DFT results

amorphous InGaZnO4 with 6.9 OH per nm², band of the Ga-O stretch of OH bonded to Ga (one mode per cell) at the reacting site after the step O-H* + O-ZnEt* → (O)2Zn* + C2H6 (earlier: ZnEt2 binds at O-H and loses Et as C2H6), 1.2 nm² cell | PBEsol (remark: not checked against measurements; one small patch, and a learned potential made the glass; the product may have lower forms; rough, from few k-points) | in-plane IR intensity per cell (x + y) 280 km/mol
SiO2 (amorphous, surface OH: 4.1 nm⁻²), band of the bend of OH bonded to Si (mixed with the motion of the slab's own bonds; Si-O stretch of OH bonded to Si; the 2nd highest in wavenumber of 3 such; one mode per cell) at the reacting site before the step O-H* + Si(nPr)(OMe)3 → O-Si(OMe)3* + C3H8, simulation cell of 1.5 nm² | r2SCAN+rVV10 (remark: not checked against measurements; one small patch, and a learned potential made the glass; less sure, as it couples to atoms that were held) | infrared intensity I⊥ (per cell, field perpendicular to the surface plane) 62 km/mol
Si(100)-(2×1), with one H on each dimer atom, band of the C-H stretch of CH bonded to two C (5 modes per cell) at the reacting site after the step Si-H* + SiPh(OMe)3 → Si-SiPh(OMe)2* + MeOH, 1.2 nm² cell | PBEsol (remark: not checked against measurements; the product may have lower forms) | infrared intensity I⊥ (per cell, field perpendicular to the surface plane) 8.1 km/mol
H-saturated Si0.5Ge0.5(100)-(2×1) with one H per dimerized surface atom, band of the antisymmetric deformation of CH3 bonded to N (the higher in wavenumber of 2 such; 3 modes per cell) at the reacting site after the step Si-H* + Hf(NEtMe)4 → Si-Hf(NEtMe)3* + HNEtMe, simulation cell of 1.2 nm² | rev-vdW-DF2 (remark: not checked against measurements; one random arrangement of the alloy; the product may have lower forms) | infrared intensity I⊥ (per cell, field perpendicular to the surface plane) 5.7 km/mol